compound  symmetry  theory  remark  excess enthalpy over a mechanical mixture of P2/m PdAgO₂ and P2/m NiAgO₂ [meV atom⁻¹]
NiPdAg₂O₄  P2/m, monoclinic  r²SCAN  doubtful: the cell and its end members may not have kept one structure  36.71